DFT results

amorphous InGaZnO4 (cooled at 270 K/ps), O atom (bonded to 1 In and 2 Ga at 1.78 to 2.05 Å), defect-free, quenched sample 8 by LAK on r²SCAN geometries (remark: such values missed their lab check; a learned potential made the glass; the sign means little, as η is near 1) => ¹⁷O quadrupole coupling constant (C_Q) -5.02 MHz